Calculated properties

r2SCAN+rVV10 (on a learned potential's structures, which DFT didn't relax again where its forces were small, with any size correction from that potential's own relaxations) run on Mg2PoTe [Pbam], ion: Mg, by: vacancy, directions: 1 finished: Mg vacancy migration barrier = 0.67 eV